Simulation summary

compound	space group	method	formation energy per atom [eV/atom]
In₃P₂As	I-4m2, no. 119	r2SCAN meta-GGA	-0.37